Computed values

Within PBE0-D3(BJ)/SMD//B3LYP-D4, the aqueous SiF3-OSi(OH)3 + OH⁻ reaction (Si–O cleavage, SiO2 cluster model) (plus 6 explicit H2O, etchant conc. 1 M, proceeding associatively) (remark: this method missed its lab check; no saddle was found, so a constrained structure stands in for it; in ωB97M-V/SMD it lies below a neighboring minimum, so is no barrier from that side) is found to have a Gibbs energy of the sixth transition state relative to the separated reactants (Si-O breaks, 25 °C) of -40.9 kJ/mol.